At the SevenNet-0 (machine-learned potential) level, CuNiCoTi (Pmmm) shows a ΔH_f of -0.2 eV atom⁻¹. At the DFT-HSE06 level, Pt₂Li (Fd-3m) shows a ΔH_f of -0.5 eV atom⁻¹. According to DFT (LDA), ZnPd2In (P63/mmc) has a ΔH_f of -0.4 eV atom⁻¹. At the DFT-r2SCAN level, Hf₂PbBaO₆ (Pmm2) shows a ΔH_f of -3.3 eV atom⁻¹.